Computed values

According to r²SCAN+rVV10, the reaction Si-O + HCl → Si-Cl + H-O of one molecule with one Si-O bond in fluorinated silicate glass (SiOF) containing 7 at.% F (Si36F8O68 cell) (at one 1.59 Å bond picked as typical, with the attacked Si bonded to 1 F and 3 O, and the leaving O to 2 Si at an angle of 153° to the bond, with the molecule beside it, before it reacts) (remark: the glass is a bond-switching model) has a Bader charge of the attacked Si of 3.28 e, a Bader charge of the leaving O of -1.64 e, a Bader charge of the molecule's Cl of -0.34 e and a Bader charge of the transferred H of 0.34 e.
At the r²SCAN+rVV10 level, the reaction Si-CH3 + NH3 → Si-NH2 + CH4 of one molecule with one Si-CH3 bond in low-k organosilicate glass (SiCOH) with a 1:3 CH3:Si ratio (Si30C10O55H30 supercell) (at one 1.83 Å bond picked for a low product, with the attacked Si bonded to 3 O and 1 C, and the leaving C to 3 H and 1 Si at angles of 109°, 112° and 113° to the bond, at the transition state) (remark: the glass is a bond-switching model) shows a Bader charge of the attacked Si of 3.17 e, a Bader charge of the leaving C of -0.49 e, a Bader charge of the molecule's N of -1.51 e and a Bader charge of the transferred H of 0.42 e.
According to r²SCAN+rVV10, the reaction Si-O + H2O → Si-OH + H-O of one molecule with one Si-O bond in Si2N2O in the amorphous state (at one 1.61 Å bond picked as typical, with the attacked Si bonded to 3 O and 1 N, and the leaving O to 2 Si at an angle of 122° to the bond, before the molecule comes) (remark: a learned potential made the glass) has a Bader charge of the attacked Si of 3.23 e and a Bader charge of the leaving O of -1.64 e.
According to r²SCAN+rVV10, the reaction Si-C + H2 → Si-H + H-C of one molecule with one Si-C bond in hybrid organosilica glass (SiCOH) with CH2 substituted for one in four bridging oxygens (simulation cell Si32C16O48H32) (activated complex formed at one 1.86 Å bond taken as typical, where the attacked silicon bonds to 2 O and 2 C and the departing carbon to 2 H and 2 Si, making angles of 107°, 110° and 115° with the bond) (remark: the glass is a bond-switching model; other bonds change too) has a Bader charge of the attacked Si of 3.06 e, a Bader charge of the leaving C of -1.11 e, a Bader charge of the molecule's attacking H of -0.53 e and a Bader charge of the transferred H of 0.10 e.